[HSE06] near-interface V_As plus S for Al₂O₃ on As-terminated In₀.₅Ga₀.₅As(001), 1.1 Å below the upper Al₂O₃/As-terminated In₀.₅Ga₀.₅As(001) interface (interface 1), in the In₀.₅Ga₀.₅As (remark: one site in one model; includes a wider rearrangement of the stack; its depth differs with its charge; not checked against measurements): dissociation energy for release of a free S atom, defect charge q = -1 in both initial and final states = 4.97 eV
[r2SCAN] SiO₂ on biaxially strained Si₀.₇₅Ge₀.₂₅(001) (in-plane lattice constant of Si), Si dangling bond (backed by two Si and one Ge, a model of the Pb1 centre) with added S near the interface, 1.0 Å from interface 1 on the Si₀.₇₅Ge₀.₂₅ side (remark: one site in one model; the site was built around H, so may be tight; a lower structure may be missing; the passivant also bonds to other atoms; its rebonding leaves an atom further out short of a bond; its depth differs with its charge; not checked against measurements): dissociation energy for release of a free S atom, defect charge q = +1 in both initial and final states = 4.42 eV, dissociation energy for release of a free S atom, defect charge q = 0 in both initial and final states = 4.26 eV, energy cost of removing the bound S as a free atom with the Fermi energy at the valence band edge Ev of Si₀.₇₅Ge₀.₂₅ = 4.26 eV, energy cost of removing the bound S as a free atom with EF at mid-gap of Si₀.₇₅Ge₀.₂₅ = 4.26 eV